Simulation summary

## Y$_{3}$SnSe$_{2}$ (Immm)
r2SCAN+rVV10 results
resistivity times mean free path along worst axis: 26.5 ×10⁻¹⁶ Ω m²